{"compound": "PZT 50/50", "space_group": "R3m", "system": "substitutional Pt on the Ti site (Pt_Ti)", "method": "DFT-r2SCAN", "remark": "this charge state isn't settled", "Bader charge of the Pt atom (defect charge +4) [e]": 1.87}
{"compound": "Al4Sb3As", "space_group": "P-43m", "system": "substitutional Pt on the Al site (Pt_Al), chemically ordered alloy", "method": "r²SCAN+rVV10", "Bader charge of the Pt atom (defect charge 0) [e]": -0.60}
{"compound": "MgZn3Se4", "space_group": "P-43m", "system": "interstitial Pt atom (Pt_i), chemically ordered alloy", "method": "DFT-r2SCAN", "remark": "this charge state isn't settled", "Bader charge of the Pt atom (defect charge +2) [e]": -0.10}